DFT results

Within r2SCAN, the thallium copper hafnium sulfide TlCuHfS3 (space group P21/m, #11) is found to have an atomic volume of 22.4 Å3/atom.
Within r2SCAN+rVV10, from the optical spectrum, the platinum sulfide Pt7S8 (space group Pmmm, #47) is found to have an intraband plasma energy ħω_p of 1.78 eV.
The (11-20) surface of Cs-Cd-In-Sn compound Cs6CdIn6Sn6 (space group R-3, #148) was studied in r2SCAN, where its ionisation energy equals 2.06 eV.
Within PBEsol, the molybdenum nitride Mo3N2 (space group R-3m, #166) is found to have a crystal density of 9.53 g/cc, an energy relative to competing phases of 6 meV per atom and a DOS(E_F) of 0.53 per eV per atom.
Within r2SCAN, the barium copper scandium telluride BaCuScTe3 (space group Cmcm, #63) is found to have an atomic volume of 29.6 Å3/atom.
RbY4BiTe4 (space group R3m) was studied in r2SCAN+rVV10, where its E_form equals -1.51 eV per atom.
Within r2SCAN+rVV10, the (012) surface of niobium rhodium germanide NbRhGe (space group Pnma, #62) is found to have a work function φ of 4.42 eV.
Within AMSET without the carriers' screening of phonons (r2SCAN's bands fitted to HSE06's, with spin-orbit coupling), half-Heusler CoNbGe (temperature: 300, bands: hse06, carriers: holes, doping: 19) is found to have a thermoelectric power from AMSET for 10¹⁹ holes/cm³ at 300 K of 413 μV/K, an AMSET-calculated p-type power factor maximized over carrier concentration at 300 K of 102.1 μW/(cm K²), a peak thermoelectric power factor (PF) for holes along the most favorable axis calculated with AMSET at 300 K of 102.1 μW/(cm K²), a ratio of the maximum p-type power factor along the best axis to the worst-axis power factor at the same carrier concentration (AMSET, 300 K) of 1.0 and a peak p-type ZT at 300 K with an assumed lattice thermal conductivity of 1.24.